- Cu3Fe2Co [Pm], under 4 GPa: MACE-MPA-0 (machine-learned potential) (remark: doubtful) mean atomic volume 11.5 A^3/atom
- MnFe [Cmmm], -2.4% (010) biaxial strain: r2SCAN (remark: doubtful: it relaxed to a cell whose proportions differ from the given one's by over 8%) mean atomic volume 12.9 A^3/atom